Computed values

trigonal ordered Hf0.5Zr0.5C (space group P-3m1), V_{C}^{0} (next to 6 Zr), 36-atom cell, from the pure elements; DFT-PBEsol; formation energy: 0.9 eV
tetragonal CaMnIrGe2 (space group I-4m2), (100) surface, 4.0 Å film; DFT-PBEsol; net magnetic moment: 0.7 μB per atom
Pb3SSe2 (space group P21/m), (100) surface, 14.8 Å film; hybrid DFT (HSE06); ionization potential: 5.1 eV
orthorhombic YMnSi (space group Pnma), V_{Mn}^{0}, 24-atom cell; DFT (r2SCAN); density of states within about 0.4 eV of the Fermi level: 0.559 states/eV per atom; spin polarisation near the Fermi level: -9.64 %; net spin moment of the cell: 3.614 μB; largest spin moment on one atom: 3.812 μB
orthorhombic Mg2Y2Cu (space group Ibam), (100) surface, 12.7 Å film; DFT-PBEsol; density of states within about 0.2 eV of the Fermi level: 0.942 states/eV per atom
Pd3Se2 (space group R3), Br substituting for Se, 1 in 14; MACE-MPA-0 (machine-learned potential); substitution energy: 0.7 eV
1T-SiTe2, Nb_{Si}, 1 in 18; r2SCAN+D3(BJ); lattice constant a: 3.792 Å; lattice constant c: 6.744 Å; mean distance from the doped site to its 6 nearest neighbours: 2.766 Å; change in volume per atom: 0.616 %
tetragonal Al2BP2As (space group I-4m2), (100) surface, 3.6 Å film; DFT-PBEsol; ionization potential: 5.0 eV
HfZrCS (space group P-3m1), neutral C interstitial, 32-atom cell; DFT (r2SCAN); density of states within about 0.4 eV of the Fermi level: 0.240 states/eV per atom
tetragonal Sr4Ag4Te3SBr4 (space group I4mm); PET-OMAD-S (machine-learned potential); volume: 26 Å³ per atom
tetragonal LaMn12 (space group I4/mmm), Mo_{Mn} (14-fold site), 8.33% Mo; DFT-PBEsol (remark: doubtful); density of states within about 0.4 eV of the Fermi level: 1.321 states/eV per atom; spin polarisation near the Fermi level: -3.93 %; net spin moment of the cell: 3.004 μB; largest spin moment on one atom: 1.263 μB
orthorhombic Sr2ZnO3 (space group Immm), N_{O} (next to 1 Zn), 1 in 15; r2SCAN+D4; net spin moment of the cell: 1 μB; largest spin moment on one atom: 0.680 μB
triclinic ZnMnSiO5 (space group P-1); PBEsol+DMFT (remark: not the ground state); largest lasting moment of a d shell in the paramagnet: 2.968 μB; largest instantaneous moment of a d shell: 3.155 μB
hexagonal Ti2Ta (space group P6/mmm), (10-11) surface, 4.5 Å film; HSEsol; calculated band gap: 0.0 eV
monoclinic Sn3PtS5Se3 (space group Pm); M11; calculated widest gap near the Fermi level: 5.529 eV; calculated gap between filled and empty levels: 5.529 eV
orthorhombic Sr2LaIr6Si6 (space group Fmmm); PET-OMAD-S (machine-learned potential); volume: 17 Å³ per atom
tetragonal Fe5Al4Si (space group P4/mmm), (110) surface, 4.0 Å film; PBEsol+SOC (remark: doubtful); density of states within about 0.2 eV of the Fermi level: 0.987 states/eV per atom
monoclinic MgHg3Zn2S6 (space group Cm), Sb_{Zn} (site 1 of 2), 1 in 6; optB88-vdW; calculated widest gap near the Fermi level: 0.786 eV; calculated gap between filled and empty levels: 0.000 eV
O3-NaTiS2, (11-20) surface, 3.5 Å film; DFT (r2SCAN); density of states within about 0.2 eV of the Fermi level: 1.253 states/eV per atom
tetragonal ordered PdGe0.5Si0.5 (space group P4mm), (110) surface, 9.6 Å film; HISS; calculated band gap: 0.0 eV
D022 TiAl3 (space group I4/mmm), W substituting for Ti, 1 in 9; DFT (r2SCAN); density of states within about 0.4 eV of the Fermi level: 0.373 states/eV per atom
AgInHfS3 (space group Cmcm); DFT (r2SCAN) (remark: doubtful); hole mass (harmonic mean over directions): 0.422 m_e
orthorhombic AgInHfS4 (space group Imma), V_{Hf}^{0}, 56-atom cell, from the pure elements; hybrid DFT (HSE06) (remark: doubtful: it includes the strain energy of another functional's geometry); formation energy: 11.0 eV
Th3Pt4 (space group R-3); hybrid DFT (HSE06); density of states within about 0.4 eV of the Fermi level: 0.495 states/eV per atom
Ag2Cu7 (space group I4/mmm), (110) surface, 7.7 Å film; DFT (r2SCAN); density of states within about 0.2 eV of the Fermi level: 0.299 states/eV per atom
monoclinic FeNb2O6 (space group C2/m); hybrid DFT (HSE06); largest spin moment on one atom: 3.553 μB [experiment: FeNb2O6 (Pbcn): ordered moment = 3.87 μB (for Fe, 4.2 K)]
tetragonal Ti4NiGe3 (space group I4/mcm), (100) surface, 9.7 Å film; DFT (r2SCAN); density of states within about 0.2 eV of the Fermi level: 0.735 states/eV per atom; spin polarisation near the Fermi level: -4.16 %; largest spin moment on one atom: 0.869 μB
monoclinic KLaSiSe4 (space group P2_1), Se_{Si}^{0}, 28-atom cell; hybrid DFT (HSE06); mean outward shift of the defect site's first shell of neighbours: 0.194 Å; largest shift of a host atom: 0.502 Å
monoclinic Mo2Ta3NbAl2C6 (space group Pm); PET-MAD-S 1.6 (machine-learned potential); formation energy: -0.3 eV per atom
monoclinic Au6In3Sb2 (space group P2_1/c), (001) surface, 4.9 Å film; rev-vdW-DF2 (remark: doubtful: it includes the strain energy of another functional's geometry); surface energy: 0.6 J/m²
TaNb3VN5 (space group P3m1); DFT-PBEsol; density of states within about 0.4 eV of the Fermi level: 0.182 states/eV per atom
tetragonal Ni2AuGa (space group P4/mmm), Zn_{Ga}, 1 in 8; r2SCAN+SOC (remark: doubtful: it includes the strain energy of another functional's geometry); substitution energy: 0.4 eV